single Si adatom on Si(100)-(2×1), with one Cl on each dimer atom / r2SCAN+rVV10 (remark: a lower site may have been missed; the adatom is metastable, as it's lower once it enters or rearranges the surface) / nearest Si neighbor distance at the minimum-energy binding site: 2.39 Å / Δz from the clean surface's topmost atom, at the most stable binding site: -2.21 Å / atoms-in-molecules (AIM) charge at the lowest-energy site: 0.16 e / Hirshfeld spin moment (absolute value) of the adsorbed atom at its global-minimum adsorption site: 0.00 Bohr magnetons
cubic ruthenium monoaluminide (RuAl) [Pm-3m], vacancy-mediated migration of Zr, occupying the Al lattice site, associated with a missing Al atom / optB86b-vdW on r2SCAN geometries (remark: the same calculation in r2SCAN missed its lab check; a structure wasn't relaxed in its final electronic state; an upper bound; the vacancy wasn't relaxed in its final electronic state) / extrinsic diffusion activation energy (fixed vacancy concentration): 2.96 eV
ferroelectric orthorhombic hafnium(IV) oxide, Si substituting for Hf neighboring a native O interstitial (Si_Hf–Oᵢ), charge +1, spin 1/2, about C1 symmetry, nucleus: Hf with 7 O at 2.02 to 2.26 Å, 3.11 Å from the atom with the most spin / PBEsol on HSE06 geometries (remark: the electron may be partly the host's own; the isotropic part lacks core polarization) / ¹⁷⁷Hf isotropic hyperfine parameter a_iso: 14.8 MHz / axial part (A∥ − A_iso)/2 of the ¹⁷⁷Hf hyperfine tensor: 4.73 MHz
CH₃CHCHC(ads) → CH₂CHCHC(ads) + H(ads) on tetragonal MoSi₂(110) (Mo/Si termination) / rev-vdW-DF2 (remark: this method missed its lab check) / activation barrier relative to the adsorbed reactant: 1.13 eV